{"compound": "ScZr2PdCu2Al3", "space_group": "Amm2", "method": "PET-OMAD-S (machine-learned potential)", "shear modulus (VRH average) [GPa]": 47.81, "E_Hill [GPa]": 125.9, "ν_VRH": 0.317, "speed of sound (longitudinal, polycrystalline) [km/s]": 5.443, "transverse wave speed c_T in a polycrystalline solid [km/s]": 2.820, "Debye temperature from elastic constants [K]": 368.2}
{"compound": "AgAl3Bi2Te2", "space_group": "P-4m2", "method": "DFT (PBEsol)", "shear modulus (VRH average) [GPa]": 19.24, "E_Hill [GPa]": 50.66, "elastic tensor component C11 [GPa]": 76.47, "elastic tensor component C12 [GPa]": 23.94, "elastic tensor component C13 [GPa]": 37.51, "elastic tensor component C33 [GPa]": 63.66}
{"compound": "ordered SnS0.25Te0.75", "space_group": "R-3m", "method": "PET-OMAD-S (machine-learned potential)", "shear modulus (VRH average) [GPa]": 23.00, "E_Hill [GPa]": 59.38, "elastic tensor component C11 [GPa]": 76.69, "elastic tensor component C12 [GPa]": 25.07, "elastic tensor component C13 [GPa]": 40.05, "elastic tensor component C33 [GPa]": 61.61}
{"compound": "CsTlAg2Br3Cl", "space_group": "P1", "method": "PET-MAD-S 1.6 (machine-learned potential)", "shear modulus (VRH average) [GPa]": 4.75, "E_Hill [GPa]": 12.55, "highest Γ-point phonon frequency of the simulation cell [cm^-1]": 262.9, "ν_VRH": 0.322, "speed of sound (longitudinal, polycrystalline) [km/s]": 1.911, "transverse wave speed c_T in a polycrystalline solid [km/s]": 0.980}
{"compound": "HfPS", "space_group": "P4/nmm", "method": "MACE-MPA-0 (machine-learned potential)", "shear modulus (VRH average) [GPa]": 46.38, "E_Hill [GPa]": 120.7, "elastic tensor component C11 [GPa]": 163.4, "elastic tensor component C12 [GPa]": 88.67, "elastic tensor component C13 [GPa]": 72.45, "elastic tensor component C33 [GPa]": 127.1}
{"compound": "Hf3RuCN3", "space_group": "Pm-3m", "method": "MACE-MPA-0 (machine-learned potential)", "shear modulus (VRH average) [GPa]": 135.5, "E_Hill [GPa]": 345.8, "elastic tensor component C11 [GPa]": 489.8, "elastic tensor component C12 [GPa]": 141.1, "elastic tensor component C44 [GPa]": 114.4, "ν_VRH": 0.276}
{"compound": "Ag2GeSTe2", "space_group": "Cmc21", "method": "PET-OMat-S (machine-learned potential)", "shear modulus (VRH average) [GPa]": 10.69, "E_Hill [GPa]": 29.44, "ν_VRH": 0.377, "speed of sound (longitudinal, polycrystalline) [km/s]": 3.124, "transverse wave speed c_T in a polycrystalline solid [km/s]": 1.388, "Debye temperature from elastic constants [K]": 152.3}
{"compound": "N4IBr3Cl4", "space_group": "P-1", "method": "HSE06+D3(BJ)", "shear modulus (VRH average) [GPa]": 3.50, "E_Hill [GPa]": 8.80, "highest Γ-point phonon frequency of the simulation cell [cm^-1]": 2468, "ΔH_mix relative to NBrCl (P-1) and NICl (P-1) [meV atom⁻¹]": 1.820, "ν_VRH": 0.259}